First-principles data

Task: estimate the DFT-r2SCAN result for GaSbO4 [No. 65].
Answer: quadrupole coupling size (Sb) 129 MHz and highest NQR line (Sb) 34.7 MHz

Q: What does r²SCAN+rVV10 give for Au2NpRbSb2 [No. 164]?
A: The formation energy is -0.65 eV per atom.

Task: estimate the r²SCAN+rVV10 result for Bi2Ca3 [No. 164].
Answer: mean Bader charge (Ca) 1.38 e and mean Bader charge (Bi) -2.08 e

Task: estimate the DFT-r2SCAN result for Cr3Nb2Si [No. 166].
Answer: colour CIELAB (L*) 82, colour CIELAB (a*) -1, colour CIELAB (b*) 1 and colour CIELAB (C*) 2